Computed values

compound & symmetry & system & functional & result \\
\hline
Cs2ScAlTe4 & C2 & +3% biaxial strain in the (001) plane, other dimensions held & MACE-MPA-0 (machine-learned potential) & energy relative to the unstrained cell 4.088 meV/atom; mean in-plane stress, positive in tension 0.445 GPa \\
tetragonal Cu2CdGeSe4 & - & (001)-plane biaxial strain: -3.6% & r2SCAN & energy relative to the unstrained cell 14.35 meV/atom; mean in-plane stress, positive in tension -2.842 GPa \\
L12 MnNi3 & Pm-3m & +1% axial strain in the [110] direction & PET-OMat-S (machine-learned potential) & energy relative to the unstrained cell 0.802 meV/atom; uniaxial stress, positive in tension 2.255 GPa \\
Na2CaHfTe4 & P2/m & -1.6% biaxial strain in the (001) plane & rev-vdW-DF2 & energy relative to the unstrained cell 3.337 meV/atom; mean in-plane stress, positive in tension -1.115 GPa \\
La3ZnIn2 & P4/mmm & +2.25% (001) biaxial strain, out-of-plane dimension fixed & PET-MAD-S 1.6 (machine-learned potential) & energy relative to the unstrained cell 6.971 meV/atom; mean in-plane stress, positive in tension 1.639 GPa \\
Zn3CoN & P4/mmm & -2% axial strain in the [001] direction & SevenNet-0 (machine-learned potential) & energy relative to the unstrained cell 2.457 meV/atom; uniaxial stress, positive in tension -3.126 GPa \\
CaSbO2Cl & P2_1/m & (001)-plane biaxial strain: -2% & PET-MAD-S 1.6 (machine-learned potential) & energy relative to the unstrained cell 4.247 meV/atom; mean in-plane stress, positive in tension -1.798 GPa \\
RbK2ReO4 & I-4 & -1.6% biaxial strain in the (001) plane & r2SCAN+rVV10 & energy relative to the unstrained cell 2.587 meV/atom; mean in-plane stress, positive in tension -1.387 GPa \\
rock-salt CdS & - & uniaxially strained by +1% along [111], zero transverse strain & PBEsol+D3 & energy relative to the unstrained cell 0.782 meV/atom; uniaxial stress, positive in tension 1.282 GPa \\
ZnSnP2 & P-4m2 & (001)-plane biaxial strain: +1.6% & r2SCAN & energy relative to the unstrained cell 4.040 meV/atom; mean in-plane stress, positive in tension 1.815 GPa \\
Al4PAs2Sb & R3m & uniaxially strained by +3% along [0001], zero transverse strain & SOGGA & energy relative to the unstrained cell 8.619 meV/atom; uniaxial stress, positive in tension 3.902 GPa \\
Ag2ZnPbS4 & I-4 & -1.5% (001) biaxial strain, out-of-plane dimension fixed & r2SCAN+rVV10 & energy relative to the unstrained cell 4.559 meV/atom; mean in-plane stress, positive in tension -2.161 GPa \\